Task: estimate the r2SCAN result for the N-vacancy pair (N_O–V_Y) in bixbyite Y2O3.
Answer: metastable ε(3+/4+) − Ev 0.23 eV, metastable ε(2+/3+) − Ev -0.21 eV, metastable ε(1-/0) − Ev 2.61 eV, metastable ε(2-/1-) − Ev 2.63 eV and metastable ε(3-/2-) − Ev 2.10 eV

Q: What does HSE06 give for the Y-H pair (Y_Al–H_i) in alpha-Al2O3 (R-3c)?
A: The metastable ε(1-/0) − Ev is 4.15 eV and the metastable Ec − ε(1-/0) is 3.96 eV.

Task: estimate the r2SCAN result for the O-O pair (O_i–O_i) in ordered Hf0.5Zr0.5O2 (Pc) (ordered alloy phase).
Answer: metastable ε(2+/3+) − Ev -0.15 eV, metastable ε(1+/2+) − Ev 0.11 eV, metastable ε(0/1+) − Ev 0.35 eV, metastable ε(1-/0) − Ev 1.79 eV, metastable ε(2-/1-) − Ev 0.99 eV and metastable ε(3-/2-) − Ev 1.62 eV

Q: What does HSE06 give for the Mg-Mg pair (Mg_Cu–Mg_Cu) in cuprite (Cu2O) (remark: the host may rearrange around Mg_Cu–Mg_Cu(0))?
A: The metastable ε(0/1+) − Ev is 0.66 eV and the metastable Ec − ε(0/1+) is 1.37 eV.

Task: estimate the HSE06 result for the Si-Ta pair (Si_Hf–Ta_Hf) in polar orthorhombic HfO2 (Pca21) (remark: some electrons of Si_Hf–Ta_Hf(-6) may be the host's own; Si_Hf–Ta_Hf(-6) may not be converged; the host may rearrange around Si_Hf–Ta_Hf(-6)).
Answer: metastable ε(6-/5-) − Ev 5.70 eV and metastable Ec − ε(6-/5-) 0.39 eV

Task: estimate the r2SCAN result for F on O's site next to interstitial H in MgO (Fm-3m).
Answer: metastable ε(1+/2+) − Ev 3.85 eV and metastable ε(0/1+) − Ev 1.89 eV

Q: What does r2SCAN give for Hf vacancy in HfSiO4 (I41/amd) (remark: v_Hf(-4) may not be converged)?
A: The metastable ε(4-/3-) − Ev is 1.31 eV.

Task: estimate the HSE06 result for C on N's site next to a vacancy of Al in wurtzite AlN (P63mc) (remark: C_N–v_Al(0) can rearrange into a lower defect; C_N–v_Al can rearrange into a lower defect).
Answer: metastable ε(0/1+) − Ev 2.01 eV, metastable Ec − ε(0/1+) 3.59 eV, metastable ε(1-/0) − Ev 2.77 eV and metastable Ec − ε(1-/0) 2.83 eV

Task: estimate the r2SCAN result for the Sn-H pair (Sn_Zn–H_i) in B4 ZnO (remark: Sn_Zn–H_i(+3) is lower with its parts further apart).
Answer: metastable ε(2+/3+) − Ev 1.03 eV

Q: What does r2SCAN give for the P-vacancy pair (P_Si–V_N) in β-Si3N4 (P63/m) (remark: P_Si–v_N can rearrange into a lower defect)?
A: The metastable ε(1+/2+) − Ev is 1.25 eV, the metastable ε(0/1+) − Ev is 1.01 eV, the metastable ε(1-/0) − Ev is 3.56 eV, the metastable ε(2-/1-) − Ev is 3.57 eV and the metastable ε(3-/2-) − Ev is 3.33 eV.

Task: estimate the HSE06 result for a vacancy on the O sublattice in InGaZnO4 (P2/m) (ordered alloy phase).
Answer: metastable ε(1+/2+) − Ev 2.71 eV, metastable Ec − ε(1+/2+) 0.27 eV, metastable ε(0/1+) − Ev 2.34 eV and metastable Ec − ε(0/1+) 0.64 eV

Q: What does r2SCAN give for the P-F pair (P_Si–F_i) in 4H-SiC (P63mc)?
A: The metastable ε(1+/2+) − Ev is 0.85 eV.

Q: What does HSE06 give for the C-Ga pair (C_O–Ga_i) in beta-Ga2O3 (C2/m)?
A: The metastable ε(1+/2+) − Ev is 1.74 eV and the metastable Ec − ε(1+/2+) is 2.45 eV.

Task: estimate the HSE06 result for the F-F pair (F_i–F_i) in monoclinic ZrO2 (P21/c) (remark: the host may rearrange around F_i–F_i(0)).
Answer: metastable ε(1-/0) − Ev 2.90 eV and metastable Ec − ε(1-/0) 2.31 eV

Task: estimate the r2SCAN result for the C-Na pair (C_Si–Na_i) in diamond cubic Si (Fd-3m) (remark: the host may rearrange around C_Si–Na_i(0)).
Answer: metastable ε(0/1+) − Ev 0.72 eV

Q: What does HSE06 give for the Ca-Li pair (Ca_Ga–Li_Ga) in wurtzite GaN (P63mc)?
A: The metastable ε(2-/1-) − Ev is 1.01 eV and the metastable Ec − ε(2-/1-) is 2.19 eV.